{"compound": "a-InGaZnO4 obtained at a quenching rate of 3 K ps⁻¹", "system": "In atom (bonded to 6 O at 2.10 to 2.44 Å), defect-free, quenched sample 4", "method": "r²SCAN with semicore states", "remark": "such values missed their lab check, which had only other elements; a learned potential made the glass", "quadrupole coupling C_Q of ¹¹⁵In [MHz]": 363}
{"compound": "amorphous In-Ga oxide (In:Ga = 3:1)", "system": "In atom (bonded to 6 O at 2.08 to 2.34 Å) (the higher in coupling of 2 such), defect-free, quenched sample 4", "method": "HSE06 on r²SCAN geometries", "remark": "such values missed their lab check, which had only other elements; a learned potential made the glass", "quadrupole coupling C_Q of ¹¹⁵In [MHz]": 165}
{"compound": "amorphous-phase In2O3", "system": "In atom (bonded to 6 O; 3.67 Å from the defect) at interstitial H (charge -1; as a hydroxyl; nearest metals In at 2.6 Å, In at 2.7 Å, In at 2.8 Å, In at 2.9 Å and In at 3.0 Å)", "method": "LAK on r²SCAN geometries", "remark": "such values missed their lab check, which had only other elements; a learned potential made the glass; metals trap two of the electrons, and in HSE06 such forms are almost never as stable as charge +1; includes a lasting rearrangement of the glass; the sign means little, as η is near 1", "quadrupole coupling C_Q of ¹¹⁵In [MHz]": -95}
{"compound": "amorphous In-Ga-Zn oxide (In:Ga:Zn = 2:1:1)", "system": "In atom (bonded to 6 O; 3.95 Å from the defect) at an O vacancy holding one H (charge +1; as H on metal; the missing O was bonded to 1 In, 1 Ga and 1 Zn; nearest metals Zn at 1.7 Å, In at 2.1 Å, Ga at 2.5 Å, Ga at 3.0 Å and Zn at 3.6 Å)", "method": "r2SCAN", "remark": "such values missed their lab check, which had only other elements; a learned potential made the glass; includes a lasting rearrangement of the glass", "quadrupole coupling C_Q of ¹¹⁵In [MHz]": -149, "field-gradient asymmetry η": 0.56}
{"compound": "non-crystalline In–Ga–Zn oxide with [In]:[Ga]:[Zn] = 4:1:1", "system": "In atom (bonded to 6 O; 3.79 Å from the defect) at interstitial H (charge -1; as H on metal; nearest metals In at 1.8 Å, In at 2.1 Å, Zn at 2.2 Å, Zn at 2.8 Å and Ga at 3.0 Å)", "method": "LAK on r²SCAN geometries", "remark": "such values missed their lab check, which had only other elements; a learned potential made the glass; the structure isn't a minimum in HSE06; usually not the lowest form at this charge", "quadrupole coupling C_Q of ¹¹⁵In [MHz]": 341}
{"compound": "amorphous In-Zn oxide (In:Zn = 2:1)", "system": "In atom (bonded to 5 O; 3.75 Å from the defect) at interstitial H (charge -1; as H on metal; nearest metals In at 1.9 Å, In at 2.1 Å, In at 3.6 Å, In at 3.7 Å and In at 3.8 Å)", "method": "LAK on r²SCAN geometries", "remark": "such values missed their lab check, which had only other elements; a learned potential made the glass; usually not the lowest form at this charge", "quadrupole coupling C_Q of ¹¹⁵In [MHz]": -290}
{"compound": "non-crystalline In–Ga–Zn oxide with [In]:[Ga]:[Zn] = 4:2:3", "system": "In atom (bonded to 6 O at 2.10 to 2.21 Å), defect-free, quenched sample 4", "method": "LAK on r²SCAN geometries", "remark": "such values missed their lab check, which had only other elements; a learned potential made the glass", "quadrupole coupling C_Q of ¹¹⁵In [MHz]": 115}
{"compound": "amorphous In-Ga-Zn oxide (In:Ga:Zn = 3:2:1)", "system": "In atom (bonded to 5 O at 2.08 to 2.32 Å), defect-free, quenched sample 1", "method": "HSE06 on r²SCAN geometries", "remark": "such values missed their lab check, which had only other elements; a learned potential made the glass", "quadrupole coupling C_Q of ¹¹⁵In [MHz]": -307}
{"compound": "non-crystalline In–Ga–Zn oxide with [In]:[Ga]:[Zn] = 10:1:1", "system": "In atom (bonded to 5 O; 3.34 Å from the defect) at an O vacancy holding one H (charge -1; as H on metal; the missing O was bonded to 4 In; nearest metals In at 1.7 Å, In at 1.9 Å, In at 2.2 Å, In at 3.1 Å and In at 3.7 Å)", "method": "LAK on r²SCAN geometries", "remark": "such values missed their lab check, which had only other elements; a learned potential made the glass; it may ionize in a larger cell; metals trap two of the electrons, and in HSE06 such forms are almost never as stable as charge +1", "quadrupole coupling C_Q of ¹¹⁵In [MHz]": -210}
{"compound": "non-crystalline In–Ga–Zn oxide with [In]:[Ga]:[Zn] = 2:1:3", "system": "In atom (bonded to 5 O; to 4 O without the defect; 3.79 Å from the defect) at interstitial H (charge -1; as H on metal; nearest metals Zn at 1.6 Å, Zn at 1.9 Å, Zn at 2.8 Å, Zn at 3.0 Å and In at 3.1 Å)", "method": "LAK on r²SCAN geometries", "remark": "such values missed their lab check, which had only other elements; a learned potential made the glass; the structure isn't a minimum in HSE06; usually not the lowest form at this charge", "quadrupole coupling C_Q of ¹¹⁵In [MHz]": 138}
{"compound": "non-crystalline In–Ga–Zn oxide with [In]:[Ga]:[Zn] = 5:1:3", "system": "In atom (bonded to 6 O; 3.73 Å from the defect) at an O vacancy (charge 0; the missing O was bonded to 4 In; nearest metals In at 1.8 Å, In at 2.2 Å, In at 2.3 Å, In at 2.5 Å and In at 3.7 Å)", "method": "HSE06 on r²SCAN geometries", "remark": "such values missed their lab check, which had only other elements; a learned potential made the glass; the sign means little, as η is near 1", "quadrupole coupling C_Q of ¹¹⁵In [MHz]": 76}
{"compound": "non-crystalline In–Ga–Zn oxide with [In]:[Ga]:[Zn] = 2:1:2", "system": "In atom (bonded to 5 O; to 6 O without the defect; 2.39 Å from the defect) at an O vacancy holding one H (charge +1; as H on metal; the missing O was bonded to 3 In and 1 Zn; nearest metals Zn at 1.8 Å, In at 2.2 Å, In at 2.4 Å, In at 2.6 Å and In at 3.2 Å)", "method": "LAK on r²SCAN geometries", "remark": "such values missed their lab check, which had only other elements; a learned potential made the glass", "quadrupole coupling C_Q of ¹¹⁵In [MHz]": 283}